DFT results

| compound | space group | system | experiment | method | result |
|---|---|---|---|---|---|
| willemite-II Si3N4 | I-43d | In substituting for Si, 16.7% In | - | PBEsol | cell length a 6.669 angstrom; mean distance between the dopant and its 4 nearest neighbours 2.023 angstrom; per-atom volume change ΔV/V0 10.19 % |
| magnesium sulphide (MgS) | P6_3mc, no. 186 | - | - | LDA | cell length a 3.972 angstrom; unit cell dimension c 12.84 angstrom |
| fcc elemental silver | - | - | a = 4.09 Å (fcc, in calcined multiphase oxide composite powder, XRD Rietveld refinement) | PBE | cell length a 4.148 angstrom |
| AlIn2P2As | I-4m2, no. 119 | point defect S_As, 1 in 5 | - | PBEsol | cell length a 4.082 angstrom; unit cell dimension c 17.54 angstrom; mean distance between the dopant and its 4 nearest neighbours 2.606 angstrom; per-atom volume change ΔV/V0 -0.327 % |
| ordered Ta0.5Nb0.5Al3 | P4/mmm, no. 123 | point defect Ti_Nb, 1 in 4 | - | PBEsol | cell length a 3.822 angstrom; unit cell dimension c 8.533 angstrom; mean distance between the dopant and its 12 nearest neighbours 2.801 angstrom; per-atom volume change ΔV/V0 -0.026 % |
| Y2Ru3Ni | R-3m, no. 166 | - | - | PBEsol | cell length a 5.180 angstrom; unit cell dimension c 12.85 angstrom |
| HfSeTe | - | point defect P_Se in a sheet, 1 in 12 | - | PBEsol | cell length a 3.789 angstrom; separation of the outermost nuclei along the surface normal 3.351 angstrom; mean distance between the dopant and its 3 nearest neighbours 2.491 angstrom; per-atom area change ΔA/A0 -0.313 % |
| ordered Hf0.5Ti0.5N | P4/mmm, no. 123 | - | - | PBE | cell length a 3.125 angstrom; unit cell dimension c 4.409 angstrom; ρ 9.812 g cm⁻³; average distance from each atom to its closest neighbor 2.204 angstrom; shortest interatomic contact 2.204 angstrom |